First-principles data

compound; space group; case; theory; remark; result
cubic trihafnium tetranitride; #220; (100) facet; r2SCAN; may be polar; surface energy 2.14 J/m^2
HgS; Pnma; (013) surface; r2SCAN; -; surface energy 0.20 J/m^2
V2Si2O7; #162; temperature: 300; r2SCAN+U; without scattering by spins; "lattice thermal conductivity along the most conductive direction at room temperature (BTE, r2SCAN+U) 35.17 W/(m K); average κL at room temperature without isotope scattering (r2SCAN+U, phonon BTE) 31.06 W/(m K); lattice thermal conductivity along the a axis at room temperature from the Boltzmann transport equation with r2SCAN+U 35.17 W/(m K); lattice contribution to the thermal conductivity along b at room temperature (Peierls–Boltzmann equation, r2SCAN with a Hubbard U correction) 35.17 W/(m K); lattice thermal conductivity along the c axis at room temperature (BTE, r2SCAN+U) 22.60 W/(m K)"
magnesium silicon arsenide; #92; -; r2SCAN; -; "density 3.45 g/cm3; decomposition energy (negative if stable) 72 meV atom⁻¹; cohesive energy per atom 3.38 eV/atom"
Mo-Re-Os compound MoRe3Os4; #187; -; r2SCAN; -; "reflectivity at 58.4 nm (TDDFT) 46.7 %; reflectivity at 30.4 nm (TDDFT) 0.83 %; 1/α at 58.4 nm (TDDFT) 3.8 nm; 1/α at 30.4 nm (TDDFT) 18.7 nm"
beryllium vanadium nitride Be2VN3; #36; -; an optimally tuned hybrid (PBE-based); -; "calculated difference between the minimum direct gap and the fundamental gap with the optimally tuned hybrid functional 0.12 eV; optimally tuned short-range exact-exchange fraction 16.9 %; mean-square spread of the Wannier orbital chosen for optimal tuning 1.59 Å²"
KSbP2S6; #1; -; r2SCAN; -; ΔHf -0.53 eV/atom
Sc2TcAl; Fm-3m; -; r2SCAN; -; "modulus of rigidity (G) 49 GPa; modulus of elasticity in tension 128 GPa"
Mo3O8F2; #1; -; r2SCAN; -; bulk elastic modulus 39 GPa
Be2PN3; #36; temperature: 300; Boltzmann equation in r2SCAN+rVV10; -; "direction-averaged lattice thermal conductivity κL at room temperature from dispersion-corrected r2SCAN 122.3 W/(m K); minimum principal component of κph(300 K) from the BTE at the r²SCAN level 102.29 W/(m K); lattice thermal conductivity anisotropy ratio κ_max/κ_min at room temperature (BTE, r2SCAN) 1.42; mean ratio of phonon line width to phonon frequency at room temperature (DFT-BTE, r2SCAN) 0.19 %; fractional contribution of intermode tunnelling to κph at room temperature from the phonon Boltzmann equation in r2SCAN 0.16 %"
Ge5P12Se5; Pm; -; r2SCAN+rVV10; -; ΔHf -0.08 eV/atom
Ca2Te5Cl2; #63; -; r2SCAN; -; "lowest of the three principal plasma energies 0.02 eV; second-largest principal plasma energy ħω_p as a fraction of the largest 0.99; planar-surface αs 34 %; light transmittance τv of a layer of thickness 10 nm under daylight illumination 74 %; LSPR quality factor −ε′/ε″ (λ = 633 nm) 4.80; reflectivity R(λ = 633 nm) 68 %"
Ti-Mo compound TiMo2; #164; -; revTPSS; -; ΔHf -0.12 eV/atom
chromium difluoride; #136; -; r2SCAN+U; -; "modulus of rigidity (G) 14 GPa; modulus of elasticity in tension 38 GPa"
cesium gallium fluoride CsGa2F6; #227; -; r2SCAN; -; ΔHf -2.72 eV/atom
cadmium diphosphide; #98; -; r2SCAN+rVV10; -; ΔHf -0.17 eV/atom
chromium tungsten oxide CrWO4; #12; -; HSE06; -; net magnetization 0.00 μ_B/atom
germanium monotelluride; #36; -; r2SCAN+D4; -; net magnetization 0.00 μ_B/atom
Bi4Sb2O9; Aem2; -; r2SCAN; -; electronic dielectric constant 6.07
ZrNi2BeBC; I4mm; -; r2SCAN; -; "modulus of rigidity (G) 74 GPa; modulus of elasticity in tension 196 GPa"
strontium lanthanum rhodium oxide SrLaRh2O6; #31; double counting: following, bands: r2scan, kelvin: 600; r2SCAN+DMFT at 600 K; -; relative change in resistivity for a tenfold reduction in the assumed scattering rate 59 %
MoTc4Si3; C2/m; (011) surface; r2SCAN; -; workfunction 4.73 eV
ordered BaSb1.5As0.5; #6; -; r2SCAN+rVV10; -; "density 5.86 g/cm3; decomposition energy (negative if stable) 36 meV atom⁻¹; cohesive energy per atom 3.53 eV/atom; electronic density of states at the Fermi level N(EF) 0.15 per eV per atom"
Ag2Bi4O6(CO3); Fmm2; -; optB86b-vdW; -; ΔHf -1.15 eV/atom
KCo2As2; I4/mmm; double counting: fixed, bands: r2scan, kelvin: 600, wavelength: 5000; r2SCAN+DMFT at 600 K with no U on the anions and a fixed double counting, paramagnetic, from the conductivity under 0.5 eV; -; DMFT plasma frequency from the optical conductivity below 0.5 eV 3.17 eV
BaSn2F6·H2O; #2; -; r2SCAN+rVV10; -; "modulus of rigidity (G) 11 GPa; modulus of elasticity in tension 30 GPa"
sodium hexachlorotitanate(IV); #164; -; r2SCAN+rVV10; -; "modulus of rigidity (G) 12 GPa; modulus of elasticity in tension 31 GPa"
CuAgB2Se4; #17; -; r2SCAN; -; "density 5.86 g/cm3; decomposition energy (negative if stable) 63 meV atom⁻¹; cohesive energy per atom 3.80 eV/atom"
Ti-W-Re-Os compound Ti2W3Re2Os; #166; (10-10) facet; r2SCAN; -; workfunction 4.11 eV
hafnium diphosphate; #14; -; r2SCAN; -; bulk elastic modulus 67 GPa
Ru6Ti6AsP5; #44; -; r2SCAN; -; ΔHf -1.04 eV/atom
RbBaSr3MgSbTe4; P4/nmm; temperature: 300; Boltzmann equation in PET-MAD, on a structure that the potential relaxed and DFT didn't; -; "MLIP-BTE fraction of phonon thermal conductivity arising from intermode tunneling at room temperature 6.49 %; 4ph share of the total scattering rate of heat-carrying phonons at room temperature (phonon BTE with an ML potential) 14.1 %; phonon mean free path at which the normalized cumulative κL reaches 0.5 (BTE with an MLFF, T = 300 K) 21.1 nm; a-axis lattice thermal conductivity at room temperature (BTE, machine-learned potential) 4.55 W/(m K); lattice thermal conductivity along the b axis at room temperature from the Boltzmann transport equation with a machine-learning potential 4.55 W/(m K); c-axis phonon thermal conductivity κph at room temperature (Boltzmann transport equation, MLFF) 1.49 W/(m K)"